First-principles data

With HSE06-D3(BJ)//r²SCAN+rVV10, we obtain for the reaction [C2H5O]* + Ru(EtCp)2 → EtCp* + [C2H5O]Ru(EtCp) (Ru(EtCp)2 = bis(ethylcyclopentadienyl)ruthenium) at a full inhibitor layer of ethanol (bound by EtOH + OH* → C2H5O* + H2O; 4.5 per nm²), less one molecule per cell, on hydroxylated monoclinic ZrO₂(1̄11) with 4.5 bridging OH nm⁻² (1.33 nm² cell) (remark: not checked against measurements; a higher saddle may lie on the way; from a constrained structure, not a true saddle; the constraint may raise the top) a transition-state level, with the zero of energy at the separated reactants of 3.11 eV and an activation barrier relative to the adsorbed state of 4.12 eV. With G0W0 from r²SCAN + r²SCAN relaxation energies, we obtain for Cu on Zr's site in HfZrO4 [P21] (an ordered alloy) (remark: less sure for a partly filled d or f shell; the host's gap may be too narrow; not converged with the cell's size; not checked against measurements) a (2−/3−) defect level above the top of the valence band of 4.25 eV. With rev-vdW-DF2 on r²SCAN+rVV10 geometries, we obtain for the reaction Si-O + HF → Si-F + H-O of one molecule with one Si-O bond in Zn₂SiO₄ in non-crystalline form (at one 1.65 Å bond picked as typical, with the attacked Si bonded to 4 O, and the leaving O to 1 Si and 2 Zn at angles of 117° and 134° to the bond) (remark: the same calculation in r2SCAN+rVV10 missed its lab check on reaction energies; a learned potential made the glass; other bonds change too; the search is unsure in glasses with a metal) an energy of reaction from the separated gas molecule and glass, negative when energetically favored of 0.25 eV. With PBEsol, we obtain for perovskite SrHfO3 with 2 Nb for Hf and 1 Sr vacancy in 8 formula units (lowest arrangement found, stress-free, space group P1, pseudocubic axes a ≤ b ≤ c) (remark: not checked against measurements; the cell is polar, so this may be a frozen ferroelectric's response; includes local shifts around the defects) a polarization P from ionic displacements and formal charges of 4.1 μC/cm2. With optB88-vdW//rev-vdW-DF2, we obtain for breakdown of CCHC(C)O already adsorbed on ruthenium (101̄5) into CCHCO* and adsorbed C (remark: not checked against measurements) a reaction energy E_rxn, non-interacting separate adsorbates of 0.19 eV. With r²SCAN-D4/SMD//B3LYP-D4 with no outer waters, we obtain for the aqueous conversion of [Y(NH2OH)(H2O)7]³⁺ (square antiprismatic, singlet, ligand bound by 1 O on N, protonated at amine N) to [Y(NH2OH)(H2O)6]³⁺ (capped octahedral, singlet, ligand bound by 1 O on N, protonated at amine N) (balanced by liquid water; ligand, in any protonation state: hydroxylamine) (remark: not checked against measurements) a ΔG°(25 °C) of 8.5 kJ/mol. With one-shot HSE06 on r²SCAN+rVV10 orbitals and geometries, we obtain for an unsupported (0001) nanosheet of 3 cation layers taken from the wurtzite polymorph of AlN (P6_3mc) (2×2 cell, with 3 × (F⁻ added on the positive face and H⁺ added on the negative face) per 33 Å² cell) (remark: not checked against measurements; sensitive to the arrangement of H; the k-mesh can miss a band edge) a χ (bulk CBM, P⁺ surface) of 4.21 eV and a χ (bulk CBM, P⁻ surface) of -0.45 eV. Calculations on t-phase Hf₀.₅Zr₀.₅O₂ (space group P42/nmc) with 3.12 cation% C (stress-free, one quasi-random Zr16Hf15CO64 cell) with r²SCAN+rVV10 (remark: the tetragonal cell is distorted, and is tetragonal only on average) yield a C effective coordination number of 3.0, a d_mean(C), bond length of 1.292 angstrom, a Hf effective coordination number of 6.5, a d_mean(Hf), bond length of 2.126 angstrom, a Zr effective coordination number of 6.3 and a d_mean(Zr), bond length of 2.136 angstrom. With PBEsol on HSE06 geometries, we obtain for a carbon dopant on an oxygen site (C_O) in monoclinic HfO₂ (charge +3, spin 1/2, on the O site with 3 Hf at a mean 2.08 Å, about C1 symmetry, nucleus: C with 2 O at 1.38 to 1.40 Å and 3 Hf at 2.31 to 2.63 Å, part of the defect and with the most spin) an isotropic ¹³C hyperfine coupling constant of 71.8 MHz, a ¹³C anisotropic hyperfine parameter b (A∥ = a + 2b) of 52.4 MHz and a spin density integrated over the atom's Voronoi cell of 0.490 electrons. Calculations on MoCl5 adsorbed on a full inhibitor layer of diethyl sulfide (bound by Et2S → C2H5S* + C2H5*; 2.6 per nm²) on bare (110) face of molybdenum (1.54 nm² cell) with transition-state theory on r²SCAN+rVV10 (remark: not checked against measurements; the inhibitors move aside, over an unknown barrier; with estimated vibrations) yield an Arrhenius desorption activation energy of the intact molecule at 400 °C of 4.74 eV, a log10 of the pre-exponential factor for molecular desorption in s⁻¹ at 400 °C of 18.1, a log10 of the molecular desorption rate constant in s⁻¹ at 250 °C of -27.7, a log10 of the molecular desorption rate constant in s⁻¹ at 400 °C of -17.4 and a log10 of the molecular desorption rate constant in s⁻¹ at 550 °C of -11.0. With ωB97X-D3(BJ), we obtain for the transition state of the gas-phase reaction MoO2Br2 + Si(NH2)4 → MoO2(NHSi(NH2)3)Br + HBr (singlet path; second reactant: a molecular model of an amino group; surface modeled: silicon nitride) (remark: another of the model's groups binds in the highest saddle, which may lie too low) a bond-breaking Mo···Br distance of 3.76 angstrom, a Mayer bond order of the breaking Mo–Br bond of 0.09, a bond-breaking H···N distance of 1.53 angstrom, a Mayer bond order of the breaking H–N bond of 0.18, a length of the developing molybdenum–nitrogen bond of 2.05 angstrom and a MBO of the forming Mo–N bond of 0.75. With PBEsol on r²SCAN geometries, we obtain for substitutional Se on the P sublattice at an anti-phase boundary on (110) in InP [F4̄3m] (after sliding sideways from the ideal structure, charge +1) (remark: not checked against measurements) an E_seg at the site nearest the fault plane, negative for binding of 0.540 eV and a ΔE_seg (most favorable site near the fault, negative = segregation favored) of -0.024 eV.